Calculated properties

| compound | method | energy change ΔE of the diffusion jump [eV] | migration energy [eV] |
|---|---|---|---|
| O hopping along O-Si⁴⁺-O in amorphous SiO2, model G (around 61: Si-O-Si 130° and 133°) at +3.0% strain | PET-MAD (a learned potential) | -1.18 | 1.58 |
| oxygen jump along Ge-CH2-Si(IV), with Ge replacing Si(III) and CH2 replacing O, across the 155° Si-O-Si linkage no. 42 in an amorphous SiO2 network with one oxygen vacancy | HSE06 | -0.753 | 1.81 |
| O–Si⁴⁺–O hop of B around site 102 (∠Si–O–Si = 141° and 162°) in a-SiO2 with one VO | r²SCAN (VASP, on a learned potential's structure) | -0.542 | 3.22 |
| O–Si⁴⁺–O hop of Ge around site 8 (∠Si–O–Si = 118° and 128°) in a-SiO2 with one VO | PET-MAD (a learned potential) | -3.71 | 0 |